DFT results

Q: What does r²SCAN+rVV10 give for ScHfC2N5 [Cmcm]?
A: The ΔH_f is -1.0 eV per atom.

Task: estimate the r²SCAN+rVV10 result for RuPoBr6 [P2/c] (remark: the magnetic order is undecided).
Answer: net spin moment 0.1 μB per atom

Q: What does r²SCAN+rVV10 give for In2Sn2S5 [P2_1/m]?
A: The theoretical E_g is 0.5 eV.

Task: estimate the r²SCAN result for Ca2Y2O5 [P-1].
Answer: net spin moment 0.0 μB per atom